## Nb2O5 (amorphous), reaction Nb-O + NH3 → Nb-NH2 + H-O of one molecule with one Nb-O bond, post-reaction structure for one scissile bond (1.84 Å, chosen for a low TS), attacked Nb center bound to 5 O, leaving-group O to 2 Nb at 132° to the scissile bond
r2SCAN+rVV10 results
remark: a learned potential made the glass; other bonds change too
q_Bader(attacked Nb): 2.80 e
AIM charge on the departing oxygen atom: -1.24 e
QTAIM charge of the molecule's N atom: -1.34 e
AIM charge on the hydrogen atom being transferred: 0.69 e